DFT results

AlMo₂WN₄ [P3m1], point defect V_Mo⁰ (site 1 of 2), 32-atom host supercell by DFT-PBEsol => mean density of states in a window of roughly ±0.4 eV centred on E_F 0.447 states/eV per atom